Simulation summary

tetragonal ordered HgTe$_{0.75}$Se$_{0.25}$ [P-4m2] | r²SCAN+rVV10 | energy of formation -0.17 eV/atom
tetragonal Sr$_2$HfO$_4$ [P4$_2$/ncm], sodium substitutional on strontium | derived from HSE06, and from the study of a defect (r²SCAN, against HSE06's band edges, with one trapped carrier's self-interaction removed) | distance of the dopant's acceptor level from the nearer band edge 1.13 eV
orthorhombic LaNdTe$_3$ [Pnma] | r²SCAN+rVV10 | volume 33.4 Å³/atom
alpha-SrCr$_2$O$_4$ | r²SCAN | elongation of the equilibrium shape 1.02 | flatness of the equilibrium shape 1.031 | share of the equilibrium shape on its main form of face 34 % | mean surface energy of the equilibrium shape 1.40 J/m² | formation energy of a 5 nm particle -2.539 eV per atom | sphericity of the equilibrium shape 0.93
hexagonal HfNiAl(11-21) surface [P-62m] | r²SCAN | adsorption energy of H by r2SCAN -1.13 eV
tetragonal Ag$_2$BeSiS$_4$ [I-4] | r²SCAN | energy of the cheapest swap of two unlike atoms 1.30 eV
orthorhombic Ba$_3$PdAs$_2$(101) surface [Pnma] | r²SCAN+rVV10 | surface energy 0.52 J/m2
orthorhombic silicon monoselenide (SiSe) [Cmc2$_1$], (010) face | r²SCAN+rVV10 | ionization energy 4.96 eV
tetragonal Ti$_8$Sn [I4/mmm] | r²SCAN+rVV10 | elongation of the equilibrium shape 1.1 | flatness of the equilibrium shape 1 | mean surface energy of the equilibrium shape 1.971 J/m² | formation energy of a 5 nm particle 0.153 eV per atom | sphericity of the equilibrium shape 0.94
triclinic Mg$_3$PdAl$_4$(HPO$_4$)$_4$(PO$_4$)$_4$·8H$_2$O [P1] | r²SCAN (remark: the magnetic order is undecided) | net moment 0.03 μB/atom
orthorhombic RbBiZnTe$_3$ [Cmcm] | the study of doping limits (r²SCAN+rVV10, against HSE06's band edges) | n-type doping limit below the conduction-band bottom -0.27 eV
orthorhombic Th$_2$CoC [Cmcm] | r²SCAN | shear modulus 49 GPa | Young's modulus 129 GPa
Mg8Cd4Zn4OS15 [Cm] | r²SCANh | calculated band gap with spin-orbit coupling 3.11 eV | density 3.37 g/cm³ | energy above competing phases 70 meV/atom
cubic Co$_2$FeAl [Fm-3m] | RPBE (remark: on (110)) | double layer's capacitance in RPBE 18.3 μF/cm² | potential of zero charge in RPBE -0.17 V
trigonal InSiTe$_3$ [P-31m] | r²SCAN+rVV10 | density 5.58 g/cm³ | energy above competing phases -40 meV/atom | cohesive energy 3.29 eV/atom
tetragonal Zr$_5$Si$_4$ [P4$_1$2$_1$2] | PBEsol | volume 18.1 Å³/atom
rhombohedral ordered Hf$_{0.75}$Ti$_{0.25}$N(01-18) surface [R-3m] | the study of adsorption in BEEF-vdW (on RPBE's structures) | spread of the adsorption energy of O over BEEF-vdW's ensemble 0.41 eV
monoclinic AuAs$_2$(100) surface [C2/c] | RPBE (remark: relaxed again to a volume 8% larger than its try's) | adsorption energy of COOH by RPBE -0.17 eV | adsorption energy of HCOO by RPBE -0.19 eV | adsorption energy of COOH less that of HCOO by RPBE 0.027 eV
monoclinic WGeAs(10-1) surface [C2/m], slab: large | r²SCAN | adsorption energy of F by r2SCAN -0.53 eV
Bi8In4Nb3ReO28 [P1] | r²SCAN (remark: the magnetic order is undecided) | net moment 0.05 μB/atom
Li2HgSiSe4 [Pmn21] | r²SCAN+rVV10 | volume 23.7 Å³/atom
orthorhombic Ti$_6$NbRh$_5$ [Immm] | r²SCAN | mean energy of a set of vacancies 1.30 eV
CeNiGa [Pnma] | r²SCAN (remark: the magnetic order is undecided) | net moment 0.00 μB/atom
defect chalcopyrite zinc gallium selenide | HSE06 | calculated least direct gap 2.56 eV | calculated band gap with spin-orbit coupling 2.41 eV; vs measured: band gap 2.2 eV (defect chalcopyrite, 298 K, approximate)
tetragonal LaIr$_2$GaSi [P4/nmm] | r²SCAN | net moment 0.00 μB/atom
tetragonal TiPd$_2$Zn [I4/mmm] | r²SCAN | shear modulus 61 GPa | Young's modulus 163 GPa
rhombohedral Sc$_2$SbS [R-3m] | r²SCAN+rVV10 | net moment 0.00 μB/atom
triclinic ordered Hf$_{0.875}$Zr$_{0.125}$O$_2$ [P-1] | r²SCAN | volume 11.6 Å³/atom
rhombohedral ordered ScSe$_{0.2}$S$_{0.8}$ [R-3m] | r²SCAN | energy of formation -2.05 eV/atom
NiZr24W7N48 [Cm] | HSE06 | calculated band gap 1.03 eV
tetragonal BeZnGe$_2$As$_4$ [I-42m] | r²SCAN | bulk modulus 74 GPa
CoGa35N36 [P3m1] | r²SCANh (remark: the magnetic order is undecided) | net moment 0.06 μB/atom